DFT results

Calculations on the BiSb (11-20) surface (No. 160) (d_slab = 11.0 Å) with PBEsol yield an electron affinity (EA) of 4.15 eV. With AM05, we obtain for the Ge2Sb2Te5 (010) surface (No. 8) (d_slab = 6.0 Å) an electron affinity (EA) of 3.74 eV. Calculations on a neutral Te vacancy (site 5 of 7) in GeBiSb3Te7 (P3m1) (36-atom cell, from the pure elements) with LDA (remark: doubtful: it includes the strain energy of another functional's geometry) yield a ΔE_f of 2.28 eV. With PBEsol, we obtain for a slab cut parallel to the (0001) plane of Co (~8 Å thick, outermost Co replaced by Cu) a density of states N(E) averaged over approximately E_F ± 0.2 eV of 0.552 states/eV per atom, a spin polarization near E_F of -35.40 % and a maximum spin magnetic moment on a single atom of 1.556 μB. With LDA, we obtain for the VHfN2 (11-20) surface (No. 187) (d_slab = 3.6 Å) a work function of 2.72 eV. With LDA (VWN), we obtain for B2 PdMn (No. 221) (remark: not the ground state) a net magnetic moment μ of 2.17 Bohr magnetons per atom. With PBE, we obtain for ordered CdTe0.75Se0.25 (No. 215) a density ρ of 5.453 g cm⁻³, an average nearest-neighbor distance of 2.776 angstrom, a unit-cell parameter a of 6.523 angstrom, a mean Se–neighbor distance (4 nearest neighbors) of 2.726 angstrom and a mean Te–neighbor distance (4 nearest neighbors) of 2.859 angstrom. Calculations on B2 RuSc with r²SCAN yield a unit-cell parameter a of 3.193 angstrom. When RuSc (Pm-3m) is measured, a = 3.203 Å (CsCl type).